[r2SCAN meta-GGA] Sr-Ca-Pb compound SrCaPb [Pnma, orthorhombic]: effective hole mass m_h* along the direction of largest mass = 2.05 mₑ, hole density-of-states effective mass = 0.95 mₑ, vertical energy spacing from the valence band edge to the next band below = 0.39 eV, minimum VB1–VB2 splitting over states near the VBM = 0.17 eV, contrast between the preferred directions of electrons and holes = 69.7, heavier-carrier mean m* = 0.43 mₑ